When cubic CsPbBr3 (Pm-3m) is calculated with r²SCAN with spin-orbit coupling, the valence-band-edge valley splitting calculated with r²SCAN is 0.000 meV.

We ran r²SCAN with spin-orbit coupling on AlAuHf (F4̄3m, no. 216) and found that its valence-band-edge valley splitting calculated with r²SCAN is 92 meV.

When IrPSe (P2₁3, no. 198) is calculated with r²SCAN with spin-orbit coupling, the valence-band-edge valley splitting calculated with r²SCAN is 0.000 meV.

We ran r²SCAN with spin-orbit coupling on TcTaTe₄ (Pc, no. 7) and found that its valence-band-edge valley splitting calculated with r²SCAN is 0.000 meV.

When ordered K₀.₅Na₀.₅Cl (R3̄m, no. 166) is calculated with r²SCAN with spin-orbit coupling, the valence-band-edge valley splitting calculated with r²SCAN is 0.000 meV.

When CdCsSbTe₂S (Cmc2₁, no. 36) is calculated with r²SCAN with spin-orbit coupling, the valence-band-edge valley splitting calculated with r²SCAN is 34 meV.

When Sn₄AuCs₃ (Imm2, no. 44) is calculated with r²SCAN with spin-orbit coupling, the valence-band-edge valley splitting calculated with r²SCAN is 29 meV.

We ran r²SCAN with spin-orbit coupling on TlPdZrLi (F4̄3m, no. 216) and found that its valence-band-edge valley splitting calculated with r²SCAN is 12 meV.

We ran r²SCAN with spin-orbit coupling on cubic rubidium lead trichloride and found that its valence-band-edge valley splitting calculated with r²SCAN is 0.000 meV.

We ran r²SCAN with spin-orbit coupling on Cs4Pb5 (I4) and found that its valence-band-edge valley splitting calculated with r²SCAN is 342 meV.

We ran r²SCAN with spin-orbit coupling on Cu₂AgLiI₄ (P4̄2m, no. 111) and found that its valence-band-edge valley splitting calculated with r²SCAN is 0.000 meV.

We ran r²SCAN with spin-orbit coupling on BiCaLi (P6̄2m, no. 189) and found that its valence-band-edge valley splitting calculated with r²SCAN is 0.000 meV.

We ran r²SCAN with spin-orbit coupling on AlLi₃P₂ (Ibam, no. 72) and found that its valence-band-edge valley splitting calculated with r²SCAN is 0.000 meV.

We ran r²SCAN with spin-orbit coupling on half-Heusler HfPdSn (F-43m) and found that its valence-band-edge valley splitting calculated with r²SCAN is 0.000 meV.

We ran r²SCAN with spin-orbit coupling on BiSnRb (P6₃mc, no. 186) and found that its valence-band-edge valley splitting calculated with r²SCAN is 0.000 meV.

When BeMgSe₂ (I4̄2d, no. 122) is calculated with r²SCAN with spin-orbit coupling, the valence-band-edge valley splitting calculated with r²SCAN is 0.000 meV.

We ran r²SCAN with spin-orbit coupling on rock-salt SrTe (Fm-3m) and found that its valence-band-edge valley splitting calculated with r²SCAN is 0.000 meV.

We ran r²SCAN with spin-orbit coupling on Hg2AuS2F (C2) and found that its valence-band-edge valley splitting calculated with r²SCAN is 0.000 meV.